According to rev-vdW-DF2, CH3NC(CH3)(O)NCH3/Ni(111) has a shortest interfacial N–Ni bond, adsorbate N to surface Ni of 1.94 Å, a shortest interfacial O–Ni bond, adsorbate O to surface Ni of 1.86 Å, a largest C-N bond length inside the adsorbate of 1.54 Å, a carbon–carbon bond length in the adsorbate of 1.53 Å and a length of the C–O bond in the adsorbed state of 1.35 Å.